First-principles data

DFT (r2SCAN) predicts that a neutral O vacancy (site 2 of 2) in KNa2PO3S (Cm) (32-atom cell, from the pure elements) has an energy of formation of 4.85 eV.
AM05 gives a (11-20) film of Ca2Mg2Cu (about 8 Å thick (on the ordered crystal's own axes), with Sr for the outermost Ca) an electronic DOS in a window of about ±0.2 eV centered on the Fermi energy of 0.807 states/eV per atom.
DFT-PBEsol predicts that Li2BaSiSTeSe2 (Cm) has a harmonic mean of the directional hole effective masses of 0.650 mₑ, a polycrystalline shear modulus in the Voigt-Reuss-Hill approximation of 16.88 GPa, an E_VRH of 43.57 GPa, a highest Gamma-point phonon wavenumber of the calculated cell of 490.1 1/cm, a mixing energy relative to Li2BaSiSSe3 and Li2BaSiSTe3 in the Cm structure of 6.324 meV/atom and a ν_H of 0.290.
TASK gives the Pb_In defect (site 2 of 2) in Zn3In2Se6 (R3) (1 in 6) a theoretical widest band gap in the vicinity of the Fermi level of 1.323 eV and a theoretical energy gap between occupied and unoccupied states of 0.061 eV.